Computed values

crystal; system; functional; remark; result
Al-substituted cubic ZnS (F-43m) ([Al] = 4.0×10²⁰ cm⁻³, 1.56% of Zn sites); periodic dopants in the neutral charge state, lattice vectors of the r2SCAN-relaxed undoped host, spin-orbit effects omitted; LAK on r²SCAN geometries; not checked against measurements; "shift of the valence band edge on doping (aligned at the host's cores) -0.025 eV; spectral weight kept by the valence band edge 96 %; share of the valence band edge on Al 0.0 %; shift of the conduction band edge on doping (aligned at the host's cores) -0.034 eV; spectral weight kept by the conduction band edge 99 %; share of the conduction band edge on Al 1.1 %"
SiGe:V (F-43m, N_V = 7.3×10²⁰ cm⁻³, 3.12% of Ge sites); ordered alloy, periodically repeated neutral dopants, lattice constants fixed at the undoped r2SCAN values, no SOC; LAK on r²SCAN geometries; not checked against measurements; "shift of the valence band edge on doping (aligned at the host's cores) -0.054 eV; spectral weight kept by the valence band edge 88 %; share of the valence band edge on V 12 %; spin splitting of the valence band edge (minority minus majority) 0.123 eV; shift of the conduction band edge on doping (aligned at the host's cores) 0.053 eV; spectral weight kept by the conduction band edge 79 %"